Within MACE-MPA-0 (machine-learned potential), a neutral Se self-interstitial in ZrTi$_3$C$_2$Se$_2$ (space group No. 156) (32-atom cell, μ$_i$ = μ$_i$(pure element)) is found to have an energy of formation of 4.95 eV. Within vdW-DF3-opt2, neutral interstitial Li in HfZr$_3$S$_6$Se$_2$ (space group No. 1) (24-atom cell, μ$_i$ = μ$_i$(pure element)) (remark: doubtful: it includes the strain energy of another functional's geometry) is found to have an energy of formation of -1.89 eV. Within optPBE-vdW, a neutral Pd-site vacancy in RaPdO$_2$ (space group No. 63) (32-atom cell, μ$_i$ = μ$_i$(pure element)) is found to have an energy of formation of 0.84 eV. Within r2SCAN, a neutral Sn-site vacancy in PbSnS$_2$ (space group No. 2) (32-atom cell, μ$_i$ = μ$_i$(pure element)) (remark: doubtful: the cells may differ in a second way, such as a distortion that only some of them made, so their differences needn't come from the stated change) is found to have an energy of formation of 0.32 eV. A neutral B self-interstitial in Ga$_2$Al$_2$BAs$_5$ (space group No. 8) (30-atom cell, μ$_i$ = μ$_i$(pure element)) was studied in PET-OMat-S (machine-learned potential), where its energy of formation equals 1.54 eV. Within r2SCAN+rVV10+SOC, a neutral Al-on-Ag antisite defect (next to 4 Ag and 6 Al) in YAg$_5$Al$_7$ (space group No. 5) (26-atom cell, μ$_i$ = μ$_i$(pure element)) (remark: doubtful: it includes the strain energy of another functional's geometry) is found to have an energy of formation of 0.32 eV. Within r2SCAN, a neutral Co self-interstitial in UCoGa$_5$ (space group No. 123) (28-atom cell, μ$_i$ = μ$_i$(pure element)) (remark: doubtful) is found to have an energy of formation of -0.47 eV. A neutral Si self-interstitial in Zr$_3$Ni$_4$Si$_4$ (space group No. 71) (33-atom cell, μ$_i$ = μ$_i$(pure element)) was studied in r2SCAN, where its energy of formation equals 2.42 eV. Within BEEF-vdW, a neutral Se-site vacancy (site 2 of 2) in Sc$_6$SiAs$_2$Se$_3$ (space group No. 12) (36-atom cell, μ$_i$ = μ$_i$(pure element)) (remark: doubtful: it includes the strain energy of another functional's geometry) is found to have an energy of formation of 3.88 eV. A neutral Ni-on-Co antisite in Rb2CoNi2S4 (space group Fmmm) (36-atom cell, from the pure elements) was studied in r2SCAN, where its energy of formation equals -0.30 eV. A neutral Zr-on-Pd antisite in Zr2NbPd (space group P4/mmm) (32-atom cell, from the pure elements) was studied in r2SCAN, where its energy of formation equals 2.12 eV. Within TM, neutral interstitial He in AuInSn (space group No. 216) (24-atom cell, μ$_i$ = μ$_i$(pure element)) (remark: doubtful: it includes the strain energy of another functional's geometry) is found to have an energy of formation of 0.30 eV. Within HSE06, a neutral Mg-on-Zn antisite defect in Ca$_2$Mg$_3$Zn (space group No. 194) (36-atom cell, μ$_i$ = μ$_i$(pure element)) (remark: doubtful: it includes the strain energy of another functional's geometry) is found to have an energy of formation of 0.32 eV. Within PET-OMat-S (machine-learned potential), a neutral Pd-on-Sb antisite defect (site 2 of 3) in Sr$_2$CaPd$_3$Sb$_4$ (space group No. 115) (30-atom cell, μ$_i$ = μ$_i$(pure element)) is found to have an energy of formation of 0.37 eV. Within r2SCAN, a neutral Mo-site vacancy in molybdenum diarsenide (space group No. 36) (supercell size: 36 atoms, chemical potential limit: As-rich) is found to have an energy of formation of 1.34 eV. A neutral Al-site vacancy in In$_3$AlN$_4$ (space group No. 25) (32-atom cell, μ$_i$ = μ$_i$(pure element)) was studied in r2SCAN+D3(BJ), where its energy of formation equals 9.30 eV. Within PBEsol, a neutral Na-site vacancy in Na$_2$TlPS$_4$ (space group No. 121) (32-atom cell, μ$_i$ = μ$_i$(pure element)) is found to have an energy of formation of 2.80 eV. Within PBEsol, a neutral Mo-site vacancy in Mo$_2$GaB (space group No. 194) (32-atom cell, μ$_i$ = μ$_i$(pure element)) is found to have an energy of formation of 2.46 eV. Within PET-OMat-S (machine-learned potential), a neutral Cd-on-Hg antisite defect (site 2 of 2) in CdHg$_2$Zn$_3$Te$_6$ (space group No. 8) (36-atom cell, μ$_i$ = μ$_i$(pure element)) is found to have an energy of formation of -0.62 eV. Within PBEsol, a neutral C-site vacancy (site 4 of 5) in HfZr$_3$WC$_5$ (space group No. 160) (30-atom cell, μ$_i$ = μ$_i$(pure element)) is found to have an energy of formation of -0.25 eV. Within HSE06, a neutral Sc-site vacancy (11-fold site) in Sc$_4$RuRh$_2$Sn (space group No. 166) (32-atom cell, μ$_i$ = μ$_i$(pure element)) (remark: doubtful: it includes the strain energy of another functional's geometry) is found to have an energy of formation of 2.51 eV. A neutral Nb-site vacancy in Nb$_2$Rh$_2$InSb (space group No. 122) (24-atom cell, μ$_i$ = μ$_i$(pure element)) was studied in PBEsol, where its energy of formation equals 3.35 eV. Within N12, a neutral Rh vacancy in CaMnRhP2 (space group I-4m2) (25-atom cell, from the pure elements) (remark: doubtful: it includes the strain energy of another functional's geometry) is found to have an energy of formation of 2.56 eV. Within HSE06, a neutral As-site vacancy in Y$_{10}$Ga$_3$As$_3$ (space group No. 189) (32-atom cell, μ$_i$ = μ$_i$(pure element)) (remark: doubtful: it includes the strain energy of another functional's geometry) is found to have an energy of formation of 4.56 eV.